First-principles data

With PBEsol ΔSCF on r²SCAN+rVV10 geometries, we obtain for an F atom (in CF; bonded to C) of reacted CF2 (split into CHFO (with OH from the slab, on Zr) and F (on Zr)) on hydroxylated m-ZrO2(-111) at a bridging OH coverage of 4.5 nm⁻² (adsorption density 0.75 nm⁻²) (remark: not checked against measurements; other products may be lower; less sure, as electrons probably drifted into a level that the hole pulls down) a ΔBE(F 1s) vs. F bonded to C in CF2(g) of -2.18 eV.

With HSE06-D3(BJ)//r²SCAN+rVV10, we obtain for the reaction B(CH3)3(g) → B(CH3)2* + CH3* (dissociative adsorption) at two neighbouring top atoms (bare C and bare C) on otherwise H-covered 4H-SiC(000-1) (in-plane supercell area 0.98 nm²) (remark: not checked against measurements) a product energy referenced to the separated reactants of -3.88 eV.

With rev-vdW-DF2, we obtain for SiH3Cl* → SiH3* + Cl* on a CoSi(100) slab (Co/Si-terminated) with a preadsorbed Cl coverage of 8.5 nm⁻² (slab cell with a surface area of 1.17 nm²) (remark: not checked against measurements; the surface itself rearranges; an adsorbed state may be short-lived; the layer rearranges into a higher form than its reference, and a lower one may exist) a Δ_rE for separately adsorbed species of 1.32 eV.

With r²SCAN ΔSCF on r²SCAN+rVV10 geometries, we obtain for a Si atom (in C3H7Cl2Si; bonded to C and 2 Cl, and to O of the surface) of reacted Si(nPr)Cl3 (split into C3H7Cl2Si (on Cu and O) and Cl (on Cu)) on bare Cu2O (111) substrate (adsorption density 0.81 nm⁻²) (remark: not checked against measurements; another termination may be more stable; the surface is metastable, as it has a lower form; includes a rearrangement of the slab; other products may be lower; less sure, as electrons probably drifted into a level that the hole pulls down) a core-level Si 2p3/2 binding-energy shift (relative to Si bonded to C and 3 Cl in gaseous Si(nPr)Cl3) of -1.06 eV and a final-state (screening) part of the Si 2p3/2 shift (relative to Si bonded to C and 3 Cl in gaseous Si(nPr)Cl3) of -1.64 eV.

Calculations on a Zn atom (bonded to 5 O at 2.02 to 2.20 Å) in amorphous multicomponent oxide with In, Ga and Zn cations in a mole ratio of 1:2:1 (quenched sample no. 6, free of defects) with LAK on r²SCAN geometries (remark: such values missed their lab check; a learned potential made the glass; the sign means little, as η is near 1) yield a C_Q(⁶⁷Zn) of 8.6 MHz.

Calculations on V_Ga near the interface of SiO2 with the (1-100) face of GaN (4.3 Å into the GaN from interface 2, at a site bonded to 4 N, Fermi level at the VBM of GaN, against α-Ga) with r²SCAN (remark: one site in one model; the defect moves or rebonds away from this site; not checked against measurements) yield a formation energy (q = +1) of 7.34 eV.

Calculations on the reaction Mo(CH2CHCH2)Cp(CO)2* → Mo(CH2CHCH)Cp(CO)2* + H* on Mo(110) precovered with 9.1 CO per nm² (slab cell with a surface area of 1.75 nm²) with harmonic transition-state theory on rev-vdW-DF2 (remark: this method missed its lab check on clean surfaces' barriers; any barrier to entering the layer is left out; may be too fast, as any rise to the separated fragments isn't counted) yield a base-10 logarithm of the reaction probability per incident gas molecule at 300 °C, if not blocked by the layer of 0.0.

Calculations on the surface reaction CH3NC(CH3)NCH_ads → CH3NC(CH3)NC_ads + H_ads on single-crystal Co(0001) with RPBE//rev-vdW-DF2 yield a transition-state energy relative to the adsorbed reactant of 1.42 eV.

With r²SCAN, we obtain for an O atom (neighbours In at 2.17 Å (which has 6 O), In at 2.17 Å (6 O), In at 2.24 Å (6 O), In at 2.30 Å (5 O); 2.86 Å from the defect) at an O vacancy with one H 2.1 Å away (charge -1; as H on metal; the missing O was bonded to 3 In; the metals nearest to the vacant site are In at 1.7 Å, In at 1.8 Å, In at 2.2 Å, In at 3.6 Å and In at 3.9 Å) in amorphous In-Zn-O with In:Zn = 5:1 (remark: not checked against measurements; a learned potential made the glass; the structure isn't a minimum in HSE06; metals trap two of the electrons, and in HSE06 such forms are almost never as stable as charge +1; without the cell's charged background, about 0.2 eV higher per unit of positive charge; with the core hole its sign may differ) an initial-state O 1s binding energy relative to the average for oxygen in the defect-free film of -0.10 eV and an initial-state contribution to the O 1s binding energy shift, referenced to the same atom with no defect present of 0.43 eV.

Calculations on the reaction C6H6* → cyclo[CCHCHCHCHCH]* + H* on Si-terminated Mo3Si(110) precovered with 17.7 Si per nm² (slab cell with a surface area of 1.35 nm²) with optB88-vdW//rev-vdW-DF2 (remark: the same calculation in rev-vdW-DF2 missed its lab check on clean surfaces' barriers; the search may have missed a lower arrangement of the layer) yield a transition-state energy relative to the adsorbed reactant of 1.20 eV, a saddle-point energy with respect to the gaseous reactant of 0.45 eV and a transition-state destabilization relative to the clean surface, both energies referenced to the gas (positive = less stable) of -0.03 eV.

Calculations on a C atom (in C12H29N3Ta; bonded to 2 H, N and C; one of 4 alike) of the adsorbed product of the step O-H* + Ta(NtBu)(NEt2)3 → O-Ta(NtBu)(NEt2)2* + HNEt2 on amorphous HfO2 with 6.7 OH groups/nm² (adsorption density 0.84 nm⁻²) with HSE06 ΔSCF on r²SCAN+rVV10 geometries (remark: not checked against measurements; one small patch, and a learned potential made the glass; the product may have lower forms) yield a core-level C 1s binding-energy shift (relative to C bonded to 2 H, N and C in gaseous Ta(NtBu)(NEt2)3, a mean over 6 such atoms) of -0.83 eV.

With r²SCAN, we obtain for Be_Ru substitutional defect in amorphous Ru80P20 (averaged over the different sites) (remark: a learned potential made the glass) a magnetic moment of the beryllium atom, m(Be) of 0 μB and a d_NN of Be of 2.34 Å.

With LAK on r²SCAN geometries, we obtain for an In atom (with a share of the trapped electrons; neighbours O at 2.23, 2.25, 2.28 and 2.30 Å; nearest metal Zn at 3.10 Å; 1.66 Å from the defect) at an O vacancy with one H 3.3 Å away (charge -1; as H on metal; the missing O was bonded to 3 In and 1 Zn; the metals nearest to the vacant site are In at 1.7 Å, In at 2.1 Å, In at 2.5 Å, In at 2.7 Å and Zn at 3.7 Å) in amorphous multicomponent oxide with In, Ga and Zn cations in a mole ratio of 3:1:2 (remark: such values missed their lab check, which had only other elements; a learned potential made the glass; it may ionize in a larger cell; metals trap two of the electrons, and in HSE06 such forms are almost never as stable as charge +1; the sign means little, as η is near 1) a C_Q(¹¹⁵In) of 87 MHz and an electric field gradient asymmetry parameter of 0.96.

With r²SCAN, we obtain for an O atom (bonded to 4 In; 3.16 Å from the defect) at an O vacancy (charge 0; the missing O was bonded to 3 In and 1 Ga; nearest metals Ga at 1.6 Å, In at 2.0 Å, In at 2.3 Å, In at 2.7 Å and Ga at 3.4 Å) in amorphous In-Ga-O with In:Ga = 3:1 (remark: not checked against measurements; a learned potential made the glass; it may ionize in a larger cell; with the core hole its sign may differ) an initial-state O 1s binding energy relative to the average for oxygen in the defect-free film of 0.24 eV and an initial-state contribution to the O 1s binding energy shift, referenced to the same atom with no defect present of 0.01 eV.

Calculations on an isolated V adatom on the bare GaN(10-10) surface with transition-state theory on HSE06//r²SCAN+rVV10 with r²SCAN+rVV10's prefactor (remark: the same calculation in r2SCAN+rVV10 missed its lab check on barriers; the adatom is metastable, as it's lower once it enters or rearranges the surface; assumes that the spin changes freely along the path; functionals disagree on its spin) yield a hopping rate per path in the easiest direction at 25 °C of 8.2e+06 s⁻¹, a hopping rate per path in the easiest direction at 100 °C of 1.3e+08 s⁻¹, a hopping rate per path in the easiest direction at 250 °C of 3.2e+09 s⁻¹ and a hopping rate per path in the easiest direction at 400 °C of 1.9e+10 s⁻¹.

Calculations on W on Ga's site in InGaZnO4 (P2/m) (Ga and Zn ordered in rows, charge +1, spin 1, about Cs symmetry, nucleus: O with 1 W at 2.03 Å and 3 In at 2.21 to 2.26 Å, 2.03 Å from the atom with the most spin) with r²SCAN on HSE06 geometries yield an e²qQ/h for ¹⁷O of -0.76 MHz and a local spin population from Voronoi analysis of 0.097 electrons.

Calculations on the reaction Sc* + 3 F* + 2 CH3OH(g) → Sc vacancy + ScF(OCH3)2(g) + 2 HF(g) at a top Sc atom (originally bonded to 6 F) on ScF3(100) surface at a six-coordinate site (1.62 nm² slab cell) with rev-vdW-DF2//r²SCAN+rVV10 (remark: r2SCAN+rVV10 missed its lab check on which materials etch; includes a rearrangement of the surface; the vacancy's form may be peculiar to r2SCAN+rVV10) yield an overall reaction energy per removed atom of 5.32 eV.

Calculations on the reaction Rh(CH2CHCHCH2)(Cp)* → Rh(cyclo[CCHCHCHCH])(CH2CHCHCH2)* + H* on Rh(211) precovered with 7.9 NH per nm² (slab cell with a surface area of 1.78 nm²) with RPBE//rev-vdW-DF2 (remark: it binds differently on the clean surface) yield a transition-state destabilization relative to the clean surface, both energies referenced to the gas (positive = less stable) of 3.47 eV.

With optB86b-vdW on r²SCAN geometries, we obtain for vacancy-mediated scandium diffusion in tetragonal Ru2Al3 (No. 139) (occupying the Ru lattice site, associated with a missing Ru atom) (remark: not checked against measurements; a structure wasn't relaxed in its final electronic state) a solute–vacancy binding enthalpy at 0 K (positive when the pair is bound) of 0.33 eV.

With r²SCAN, we obtain for cubic VN (vanadium mononitride) (No. 225) (pure shear stress on the (001) plane in the [110] direction) (remark: in r2SCAN the structure is unstable, or nearly so, even before it's strained; run without spin, though a magnetic state lies lower at the highest stress) a τ_true(γ = 1.4%) of 2.08 GPa, a τ_true(γ = 3.5%) of 5.06 GPa, a τ_true(γ = 7%) of 9.62 GPa, a τ_true(γ = 10.5%) of 13.4 GPa, a τ_true(γ = 14%) of 16.2 GPa and a τ_true(γ = 17.5%) of 18.7 GPa.

With r²SCAN on r²SCAN+rVV10 geometries, we obtain for a W atom (in F5W; bonded to 5 F, and to O of the surface) of reacted WF6 (split into F5OW (with O from the slab, with no bond to the surface) and F (on Mg)) on hydroxylated (111) surface of MgO with a bridging OH coverage of 13.1 nm⁻² (adsorption density 1.09 nm⁻²) (remark: other products may be lower; less sure, as electrons probably drifted into a level that the hole pulls down) a QTAIM charge of W in the presence of the core hole, including the hole's charge of 3.16 e and a Bader electrons gained by the adsorbate upon core-hole creation (overestimates the charge transfer) of 0.39.

Calculations on an O atom (bonded to 2 In and 2 Zn at 1.97 to 2.35 Å) in amorphous In-Zn-O with In:Zn = 2:1 (quenched sample no. 5, free of defects) with LAK on r²SCAN geometries (remark: such values missed their lab check; a learned potential made the glass) yield a ¹⁷O quadrupole coupling constant (C_Q) of 4.07 MHz.

Calculations on the reactant complex of the gas-phase insertion MoHCp(CO)3 + SiH2 → Mo(SiH3)Cp(CO)3 (singlet state) with ωB97M-V//ωB97X-D3(BJ) (remark: not checked against measurements) yield an enthalpy change from the free reactants at 298 K of -59.6 kJ mol⁻¹.

With TASK, we obtain for V_O near an interface of HfO2/SiO2/Si(001) (interface 3, second contact of SiO2 with HfO2, 0.4 Å into a-SiO2, Hf/Si coordination 2/1) (remark: one site in one model; not converged with the cell's size; the same calculation in HSE06 missed its lab check) a disproportionation energy U_eff for 2 D^q → D^(q+1) + D^(q−1), q = +1 of -2.48 eV.